Simulation summary

Crystal & Space group & System & Method & Remark & Result \\
\hline
amorphous HfO$_2$ with 6.7 OH per nm², then with OH replaced by Cl at 1.7 per nm² & - & recoil ejection of HfCl from the surface, kick along the outward normal to the group HfCl as a whole with ligands that it shared with its neighbours, which has 6 Hf-O and 1 Cl-Hf bonds to the surface and whose Hf lies 3.57 Å below the highest atom, 1.19 nm² cell at 0 K & r²SCAN+rVV10 on r²SCAN geometries & not checked against measurements; a learned potential made the glass & frozen-atom removal energy (to take neutral HfCl far away with every atom frozen) 22.45 eV \\
In on the P site near the interface of Al$_2$O$_3$ on In-terminated InP(001) & - & 1.1 Å into the InP from interface 2, the lower cation-terminated (001) face of InP against Al2O3, at a site bonded to 4 In & HSE06 & one site in one model & net spin moment (charge state -2) 0.00 μB; length of the In atom's shortest bond, to In (charge state -2) 2.670 Å; intrinsic atomic orbital (IAO) charge of the In atom (charge state -2) -0.41 e \\
Zr(C$_2$H$_4$)I$_3$* → ZrI$_3$* + C$_2$H$_4$* on aluminum-terminated D0₂₃-phase ZrAl$_3$(110) & - & - & rev-vdW-DF2 & this method missed its lab check; no saddle was found on the path & energy of the proposed path's top above the adsorbed reactant 0.59 eV \\
gaseous CH2OH & - & name: hydroxymethyl radical & G0W0@ωB97X-D3(BJ)//ωB97X-D3(BJ) & not checked against measurements & binding energy of occupied level 1 (counted from the highest, with levels of like energy grouped) 8.1 eV; binding energy of occupied level 2 (counted from the highest, with levels of like energy grouped) 13.1 eV; binding energy of occupied level 3 (counted from the highest, with levels of like energy grouped) 13.5 eV; binding energy of occupied level 4 (counted from the highest, with levels of like energy grouped) 14.6 eV; binding energy of occupied level 5 (counted from the highest, with levels of like energy grouped) 15.9 eV; binding energy of occupied level 6 (counted from the highest, with levels of like energy grouped) 16.2 eV \\
bare (100) surface of MgO & - & ordered monolayer of the amine C4H11N (R-NH2 → RNH2*, R = butyl), 4.55 molecules per nm², 2 per cell & rev-vdW-DF2 & this kind of calculation missed its lab check; such changes were mostly too negative & change in work function on coating (the step in the vacuum level, with no band bending) -1.53 eV \\
the reaction HCOOH* → HCO* + OH* on Ru(0001) precovered with 2.9 tmm per nm² & - & 1.02 nm² cell, tmm: trimethylenemethane & RPBE//rev-vdW-DF2 & the reactant is unbound in this method, so this means little & activation barrier from the adsorbed reactant 0.24 eV \\
gas-phase reaction SiF4(thf) → SiF4 + THF & - & thf: tetrahydrofuran & ωB97M(2)//PBE0-D3(BJ) & not checked against measurements & bond dissociation enthalpy at 298 K 24.2 kJ/mol \\
C_S in free-standing monolayer 2H-MoS$_2$ under 2% biaxial compressive strain & - & - & HSE06 & a lower bound, as the guest's own compounds aren't counted; not checked against measurements & formation energy when neutral (Mo-rich, with C from graphite) 2.56 eV; formation energy when neutral (S-rich, with C from graphite) 4.00 eV \\
interstitial Ni in amorphous SrTiO$_3$ & - & mean over cells' lowest sites & r²SCAN & not checked against measurements; a learned potential made the glass & transition level above valence band (+3/+2) 0.52 eV; transition level above valence band (+2/+1) 2.20 eV; transition level above valence band (+1/0) 2.85 eV \\
amorphous InGaZnO$_4$ with 6.9 OH/nm² & - & band of the antisymmetric Zr-O stretch of OH bonded to In and Zr (mixed with the bend of OH bonded to In and Zr; one mode per cell) at the reacting site after the step O-ZrCl3* + H2O → O-ZrCl2(OH)* + HCl (earlier: ZrCl4 binds at O-H and loses Cl as HCl), 1.2 nm² cell & GGA-PBEsol & one small patch, and a learned potential made the glass; other bonds also changed, which the equation doesn't show; the product may have lower forms & mean length of the stretching bonds 2.118 Å \\
GaAs (F-43m) with Hg on 6.25% of the Ga sites (1.4×10²¹ cm⁻³) & - & periodic array of neutral dopants, at the undoped r2SCAN lattice, no spin-orbit coupling & r²SCAN & not checked against measurements & Fermi level below the valence band edge (undoped host with as many holes in jellium) 0.346 eV \\
antipolar Pbca-HfO$_2$ with 12.5% of the host cations replaced by gadolinium and 3.12% of the oxygen sites left vacant to compensate & - & clamped to the polar phase's (111) plane at +2% biaxial strain, in its own lowest orientation, one quasi-random Hf28Gd4O62 cell & r²SCAN+rVV10 & - & mean Bader charge of Gd 2.21 e; mean Bader charge of Hf 2.73 e; mean Bader charge of O -1.37 e \\
amorphous Ga-Zn mixed oxide with a molar Ga-to-Zn ratio of 5:1 & - & O atom (bonded to 3 Ga at 1.83 to 2.05 Å), defect-free, quenched sample 6 & r²SCAN with semicore states & such values missed their lab check; a learned potential made the glass & quadrupole coupling C_Q of ¹⁷O 5.83 MHz \\
Si(CH₃)₂* → SiCH₃* + CH₃* on Pt(111) & - & - & optB88-vdW//rev-vdW-DF2 & the same calculation in rev-vdW-DF2 missed its lab check & activation barrier from the adsorbed reactant 0.47 eV \\
bixbyite In2O3 & Ia-3 & N on O's site next to Zn on In's site, in its lowest form at each charge & HSE06 & the supercell may bias an open shell's anisotropy; its two charges lie on unlike sites or axes; not checked against measurements & transition level above the valence band top at a hydrostatic volume change of -1.5% (+3/+2) 1.130 eV; transition level above the valence band top at a hydrostatic volume change of +1.5% (+3/+2) 1.319 eV; transition level above the valence band top at -2% biaxial strain in the (001) plane in the most favourable orientation (+3/+2) 1.090 eV; transition level above the valence band top at +2% biaxial strain in the (001) plane in the most favourable orientation (+3/+2) 1.351 eV; transition level above the valence band top at -1% strain under uniaxial stress along [110] in the most favourable orientation (+3/+2) 1.197 eV; transition level above the valence band top at +1% strain under uniaxial stress along [110] in the most favourable orientation (+3/+2) 1.260 eV \\
clean Si0.75Ge0.25(001)-2×1 & - & band of the rock of SiH2 bonded to two Si (mixed with the motion of the slab's own bonds; torsion of SiH2 bonded to Si; the lower in wavenumber of 2 such; one mode per cell) at the reacting site after the step Si2H6(g) → Si2H5* + H* (at the two atoms of one dimer (bare Si and bare Si)), 2.4 nm² cell & GGA-PBEsol & not checked against measurements; the product may have lower forms; less sure, as it couples to atoms that were held & infrared intensity (per cell, field normal to the surface) 0.1 km/mol \\
amorphous phase of In-Ga-Zn-O with 1:4:1 cation stoichiometry & - & O atom (neighbours Ga at 1.82 Å (which has 3 O), Ga at 1.84 Å (4 O); 2.78 Å from the defect) at an O vacancy (charge 0; the missing O was bonded to 1 In and 2 Ga; nearest metals Ga at 1.6 Å, Ga at 1.7 Å, In at 2.0 Å, Ga at 3.0 Å and Ga at 3.3 Å), 1 eV broadening, energy scale calibrated to ZnO's measured peak & r²SCAN with half a core hole & not checked against measurements; a learned potential made the glass & peak cross-section of the O K-edge absorption (1st of 4 peaks) 0.64 Mb; peak cross-section of the O K-edge absorption (2nd of 4 peaks) 1.28 Mb; peak cross-section of the O K-edge absorption (3rd of 4 peaks) 0.68 Mb; peak cross-section of the O K-edge absorption (4th of 4 peaks) 0.44 Mb \\
β-Si3N4(0001) with 6.0 Si-H and 6.0 NH per nm² & - & etch step (*N)2(*NH)SiH + HCl(g) → (*N)(*NH)SiHCl + *NH (HCl breaking the Si-N back bond (to *N)), 1.50 nm² cell & HSE06-D3(BJ)//r²SCAN+rVV10 & not checked against measurements & adsorption energy before reaction (negative if bound) -0.36 eV; reaction energy (from the separated reactants to the product) 0.78 eV; reaction energy (from the separated reactants to the product, at the best site found) 0.02 eV \\
substitutional Cl at the O site in a-InGaZnO with In:Ga:Zn = 1:3:2 & - & mean over sites & DD-PBE0 & a learned potential made the glass; not checked against measurements; a lower hop is often missed; one hop doesn't show how mobile it is & lowest single-hop barrier (charge +1, Cl moves to another place) 1.43 eV \\
[Fe(C$_6$H$_5$O$_7$)(OH)(H$_2$O)$_2$]²⁻(aq) & - & octahedral, quintet, ligand bound by 1 alcohol OH and 2 carboxyl O, protonated at coordinated alcohol O; ligand, in any protonation state: citrate & ωB97M-V/SMD//B3LYP-D4 with 12 explicit outer waters & - & total intrinsic atomic orbital charge on the outer waters -0.67 e \\
AlN & - & C–Ga complex (C$_{\mathrm{N}}$–Ga$_{\mathrm{Al}}$), charge +1, spin 1, about C1 symmetry & r²SCAN on HSE06 geometries & - & net spin on all the Al atoms 0.17 electrons; net spin on all the C atoms 1.16 electrons; net spin on all the Ga atoms 0.02 electrons; net spin on all the N atoms 0.65 electrons \\
bond scission in adsorbed CH$_3$CH$_2$CH$_3$ yielding CH$_3$CHCH$_3$* + H* on the Ni/Si termination of NiSi(010) (Miller indices for b < a < c) & - & - & harmonic transition-state theory on optB88-vdW//rev-vdW-DF2 & the same calculation in rev-vdW-DF2 missed its lab check on barriers & log10 of the forward rate constant in s⁻¹ (200 °C) -0.5; log10 of the forward rate constant in s⁻¹ (300 °C) 1.7; log10 of the forward rate constant in s⁻¹ (400 °C) 3.2; log10 of the backward rate constant in s⁻¹ (300 °C, per site at unit coverages) -1.9; log10 of the reaction probability per collision from the gas (300 °C) -10.2 \\
TiN & Fm$\bar{3}$m & ordered alloy with cobalt at a site fraction x = 1/8 on the titanium sublattice, neutral Ti7CoN8 cell of symmetry Fm-3m, in tension along [100], other stresses relaxed & r²SCAN & - & transverse strain (along [010], at 15% tensile strain) -2.3 %; transverse strain (along [010], at 17.5% tensile strain) -2.6 %; transverse strain (along [010], at 20% tensile strain) -2.9 % \\
the reaction CH3NCH* → CH3N* + CH* on Co/Si-terminated CoSi2(110) & - & - & harmonic transition-state theory on optB88-vdW//rev-vdW-DF2 & the same calculation in rev-vdW-DF2 missed its lab check on barriers & log10 of the forward rate constant in s⁻¹ (200 °C) 1.9; log10 of the forward rate constant in s⁻¹ (300 °C) 3.8; log10 of the forward rate constant in s⁻¹ (400 °C) 5.1; log10 of the backward rate constant in s⁻¹ (300 °C, per site at unit coverages) -0.7 \\
NiAl & Pm-3m & randomly placed Si atoms on Al sites, 11.8 per 100 lattice sites, or 24% of the Al sites & r²SCAN on PBEsol geometries & - & rough share of the projected density of states at the Fermi level (on Ni) 89 %; rough share of the projected density of states at the Fermi level (on Al) 7 %; rough share of the projected density of states at the Fermi level (on Si) 4 % \\
reaction AlH(iPr-amd)* → Al(iPr-amd)* + H* on Al/Cu-terminated η2-CuAl(001) (axes b < c < a) & - & iPr-amd: N,N'-diisopropylacetamidinate & r²SCAN+rVV10//rev-vdW-DF2 & the same calculation in rev-vdW-DF2 missed its lab check; the barrier may be far too high, as the path may not begin at the reactant's lowest pose & activation barrier from the adsorbed reactant 1.09 eV \\
GaN & - & Be–vacancy complex (Be$_{\mathrm{Ga}}$–V$_{\mathrm{Ga}}$), net spin 1 μB at charge +1 and 0 μB at charge 0, in a metastable form at charge 0 & r²SCAN & the same atoms are lower as another defect; this method missed its lab check & transition level above valence band (+1/0) 1.18 eV; transition level below conduction band (+1/0) 1.19 eV \\
B at the [001] Σ17 (410) symmetric tilt GB in fcc Cu & - & interstitial, 1.26 solute atoms per nm² & PBEsol + Landauer transport & the same calculation in r2SCAN missed its lab check on pure metals' clean boundaries; may not be converged & specific resistance added to the clean boundary's 0.031 fΩ m²; specific resistance 0.159 fΩ m²; mean electron reflection probability 15.3 %; Landauer conductance per area 0.9643 ×10¹⁵ S/m² \\
a shorted capacitor of polar (Pca21) Hf0.5Zr0.5O2 (001) between Ti-ended TiN(111) electrodes & - & 8 cation planes thick, ordered alloy, rock-salt TiN strained to fit the film, abrupt single-domain model, polarization counted from cubic fluorite, with Nb in place of the metal of the electrode's first plane at its top interface, polarized away from the top interface, planes counted from the interface that the polarization points away from & r²SCAN+rVV10 & not checked against measurements; the film became distorted at an interface & out-of-plane polar cation-anion offset in cation plane 2 0.24 Å; out-of-plane polar cation-anion offset in cation plane 3 0.26 Å; out-of-plane polar cation-anion offset in cation plane 4 0.26 Å; out-of-plane polar cation-anion offset in cation plane 5 0.26 Å; out-of-plane polar cation-anion offset in cation plane 6 0.26 Å; out-of-plane polar cation-anion offset in cation plane 7 0.17 Å \\
pristine ($\bar{1}$11) facet of m-ZrO$_2$ & - & Cl atom (bonded to Cl) of intact adsorbed Cl2, coverage 0.75 per nm² & r²SCAN on r²SCAN+rVV10 geometries & at best metastable, as a reacted form is lower; less sure, as electrons probably drifted into a level that the hole pulls down & Bader charge of Cl (with the core hole, counting its charge) 0.30 e; adsorbate's gain of Bader electrons with the core hole (which overstates the charge transfer) 0.53 \\
amorphous In-Ga mixed oxide with a molar In-to-Ga ratio of 3:1 & - & O atom (bonded to 3 In; 2.96 Å from the defect) at an O vacancy with one H 3.6 Å away (charge -1; as H on metal; the missing O was bonded to 3 In and 1 Ga; the metals nearest to the vacant site are Ga at 1.3 Å, In at 1.7 Å, In at 2.6 Å, In at 2.6 Å and In at 3.7 Å) & r²SCAN & not checked against measurements; a learned potential made the glass; metals trap two of the electrons, and in HSE06 such forms are almost never as stable as charge +1; without the cell's charged background, about 0.2 eV higher per unit of positive charge; with the core hole its sign may differ & initial-state O 1s binding-energy shift (relative to its element's mean in the defect-free film) -0.01 eV; initial-state O 1s binding-energy shift (relative to the same atom without the defect) -0.08 eV \\
amorphous Ga-Zn mixed oxide with a molar Ga-to-Zn ratio of 1:5 & - & O atom (bonded to 1 Ga and 3 Zn; 2.81 Å from the defect) at an O vacancy with one H 2.1 Å away (charge -1; as H on metal; the missing O was bonded to 1 Ga and 2 Zn; the metals nearest to the vacant site are Ga at 1.4 Å, Zn at 1.7 Å, Zn at 1.7 Å, Zn at 2.9 Å and Ga at 3.2 Å) & LAK on r²SCAN geometries & such values missed their lab check; a learned potential made the glass; metals trap two of the electrons, and in HSE06 such forms are almost never as stable as charge +1 & quadrupole coupling C_Q of ¹⁷O -2.54 MHz \\